Simulation summary

α-cristobalite SiO2(101) with 4.9 NH2 per nm², etch step (*O)3Si(NH2) + HF(g) → (*O)2SiF(NH2) + *OH (HF breaking the Si-O back bond), supercell cross-section 1.63 nm²
functional: r2SCAN+rVV10
remark: the saddle covers only a later part of the step; the surface is metastable, as it has a lower form
zero-point contribution to the activation barrier measured from the adsorbed reactant: 0.05 eV
zero-point energy correction to the TS energy with respect to the isolated reactants: 0.12 eV

Gd-doped polar orthorhombic HfO2 (Pca2₁) with Gd on 6.25% of cation sites and charge-compensating vacancies on 1.56% of O sites, (111) film, -2% biaxial strain, Hf30Gd2O63 SQS cell, homogeneous polarization switching via the tetragonal phase
functional: r2SCAN+rVV10
remark: 4f levels left out
transition-state cell volume normalized per cation site: 33.24 Å^3
calculated VBM–CBM gap (at the transition state): 4.2 eV

Zn4SeS3 (P-43m), antimony substituting for zinc, ordered alloy
functional: DD-RSH-CAM
shortest Sb–S bond length, q = 0: 2.59 Å
distance of the Sb atom from the lattice site, charge 0: 0.71 Å
shortest Sb–S bond length, q = -1: 2.65 Å
distance of the Sb atom from the lattice site, charge -1: 0.74 Å

a shorted capacitor of polar (Pca21) Hf0.5Zr0.5O2 (001) between IrAl(110) electrodes, 8 cation planes thick, ordered alloy, CsCl-type IrAl strained to fit the film, abrupt single-domain model, polarization counted from cubic fluorite, polarized from bottom to top, with one O moved from the film's outermost layer into the electrode at the top interface, one per 79 Å², neutral cell
functional: r2SCAN+rVV10
remark: not checked against measurements; an electrode reconstructed; the defect may be spread over several sites
distance of the closest zirconium atom from the vacancy site in the optimised geometry: 1.79 Å
distance of the closest oxygen atom from the vacancy site in the optimised geometry: 1.82 Å
distance of the closest iridium atom from the vacancy site in the optimised geometry: 2.10 Å
distance of the closest hafnium atom from the vacancy site in the optimised geometry: 1.85 Å
distance of the closest aluminum atom from the vacancy site in the optimised geometry: 2.78 Å
distance of the migrated O to its nearest Ir in the relaxed structure: 2.13 Å

diamond cubic Si, substitutional zinc atom paired with a chromium interstitial, μ_tot(q = +1) = 3 μB, μ_tot(q = 0) = 4 μB
functional: DD-r2SCAN
remark: such values missed their lab check
vertical photoluminescence energy for electron capture at charge +1: 0.64 eV
vertical defect-to-conduction-band transition energy, initial charge 0: 0.82 eV
vertical emission energy for radiative hole capture at charge state 0: 0.33 eV
vertical excitation energy from the VBM to the defect level, initial charge state +1: 0.51 eV

amorphous ZrF4, reaction Zr(acac)3* + F* + Hacac(g) → Zr(acac)4* + HF(g) at a top Zr atom (originally bonded to 6 F), 1.39 nm² cell
functional: rev-vdW-DF2//r2SCAN+rVV10
remark: not checked against measurements; a state may be metastable; crowded by its periodic images; one site of one small amorphous model
energy of reaction for ligand uptake: 0.86 eV

TiSi2O6 with an amorphous structure, one N2 molecule, at one cell's bottleneck, in a ring of 3 Ti, 3 Si and 6 O atoms, centred 2.08 Å from the nearest atom of the undisturbed glass, closest contact N to O 2.59 Å, at the transition state
functional: r2SCAN+rVV10
remark: a learned potential made the glass
net molecular charge (Bader): -0.04 e
length of the intramolecular bond (r_intra): 1.112 Å
displacement of the most displaced atom of the amorphous host: 0.52 Å
distortion energy of the glass matrix: 0.49 eV

4H-SiC, magnesium substituting for silicon paired with antisite silicon on the carbon sublattice, quasi-cubic (k) C and Si sites, total magnetic moment 2 μ_B for q = +2 and 1 μ_B for q = +1, metastable configuration for q = +1
functional: DFT-r2SCAN
remark: one charge is never the lowest (negative U); it has rearranged away from the named sites; such energies were too low in their lab check
vertical photoluminescence energy for electron capture at charge +2: 0.64 eV
vertical defect-to-conduction-band transition energy, initial charge +1: 1.31 eV
vertical emission energy for radiative hole capture at charge state +1: 1.30 eV
vertical excitation energy from the VBM to the defect level, initial charge state +2: 1.97 eV